Calculated properties

formula & space group & case & theory & remark & result & experiment \\
\hline
Li$_4$SrN$_2$ & I4$_1$/amd, #141 & - & PBEsol & - & lattice constant a 3.783 Å; lattice constant c 26.68 Å; density 2.495 g/cm³; mean distance to the nearest neighbour 2.054 Å; shortest distance between two atoms 1.894 Å & a = 3.822, c = 27.042 Å \\
InGaS$_2$ & P6$_3$mc, #186 & ultrathin sheet, 3 layers & HSE06@PBE & - & theoretical smallest direct gap 1.913 eV & - \\
ordered In$_{0.25}$Ga$_{0.25}$Al$_{0.5}$As$_{0.5}$Sb$_{0.5}$ & Fmm2 & - & PBE & doubtful: the gap is so narrow that the bands may be inverted & mean electron effective mass 0.03 m_e & - \\
MgPbO$_2$ & P4/nmm, #129 & - & PET-OMAD-S+D3(BJ) (machine-learned potential) & - & volume 13.8 Å³/atom & - \\